Calculated properties

crystal  symmetry  theory  remark  result
WGe2  I4/mmm  BLYP  -  electronic DOS in a window of about ±0.4 eV centered on the Fermi energy 0.272 states/eV per atom
SrIr2O6  P-31m, #162  DFT-PBEsol  -  electronic DOS in a window of about ±0.2 eV centered on the Fermi energy 0.902 states/eV per atom; spin polarization ratio near the Fermi energy 0.73 %; VRH shear modulus G 35.33 GPa; modulus of elasticity (Hill average) 94.48 GPa; elastic tensor component C11 214.9 GPa; elastic tensor component C12 144.8 GPa
BaSrSn2N4  I-4  DFT-PBEsol  without LO-TO splitting  highest Γ-point phonon frequency 654 cm^-1
LiAg2SbS4  I-4, #82  DFT-HSE06  -  lowest optical phonon frequency at Γ (imaginary shown as negative) 35.13 cm^-1
ScAlO3  P2_1/m, #11  vdW-DF-C09  doubtful  hole effective mass (harmonic mean over directions) 2.198 m₀
Zr5MoC2N4  P-6m2, #187  PET-OMAD-S (machine-learned potential)  -  volume 12 A^3/atom
PbCdSn2Te4  P2/m  PET-OMat-S (machine-learned potential)  -  VRH shear modulus G 17.53 GPa; modulus of elasticity (Hill average) 45.95 GPa; Poisson's ratio (Voigt–Reuss–Hill average) 0.311; longitudinal wave velocity of the polycrystalline aggregate 3.064 km s⁻¹; polycrystalline shear wave velocity 1.604 km s⁻¹; Debye temperature derived from elastic moduli 167.3 K
ZrSe2I2  C2/m, #12  rVV10  -  formation energy -1.1 eV atom⁻¹